With r²SCAN, we obtain for a (110)-oriented surface of tetragonal ordered GaSb$_{0.5}$P$_{0.5}$ [I$\bar{4}$2d, No. 122] (outermost layer Ga, subsurface SbP, from the bulk band edges) an EA of 3.7 eV.
Calculations on a (001)-oriented surface of monoclinic Ni$_2$BaS$_4$ [P2$_1$/m, No. 11] (outermost layer Ba (out of BaS), subsurface S (out of BaS) and S, from the bulk band edges) with HSE06 yield an EA of 1.7 eV.
Calculations on a (010)-oriented surface of triclinic Cr$_{10}$BaS$_{16}$ [P$\bar{1}$, No. 2] (outermost layer 2 S, subsurface BaCr$_2$, from the bulk band edges) with HSE06 yield an EA of 4.7 eV.
With r²SCAN, we obtain for a (010)-oriented surface of orthorhombic AlSrB$_3$O$_7$ [Cmme, No. 67] (outermost layer B, subsurface O, from the bulk band edges) an EA of 2.4 eV.
Calculations on a (001)-oriented surface of stannite SnMnCu$_2$Se$_4$ (outermost layer half a layer of Cu, subsurface 2 Se, pattern: 2 of 2 that end so, from the bulk band edges) with r²SCAN yield an EA of 4.8 eV.
Calculations on a (102)-oriented surface of triclinic C$_{16}$H$_{12}$NiO$_{12}$ [P$\bar{1}$, No. 2] (outermost layer H, subsurface half a layer of H, O, O and CO$_2$, from the bulk band edges) with r2SCAN+rVV10 yield an EA of 4.0 eV.
With HSE06, we obtain for a (10$\bar{1}$1)-oriented surface of rhombohedral Y$_2$C$_3$N$_6$ [R$\bar{3}$c, No. 167] (outermost layer CN$_2$, subsurface N, from the bulk band edges) an EA of 2.3 eV.
With HSE06, we obtain for a (100)-oriented surface of orthorhombic VK$_2$O$_2$F$_3$ [Pnma, No. 62] (outermost layer 2 O, subsurface K, F, V and KF, from the bulk band edges) an EA of 2.8 eV.